DFT results

compound	system	theory	remark	segregation energy from its most stable site in bulk Ru (negative if bound) (most stable site) [eV]
hcp-Ru Σ7 (0001) twist GB with Mg at the boundary	0.75 at/nm² of solute	PBEsol	the same calculation in r2SCAN missed its lab check	-0.76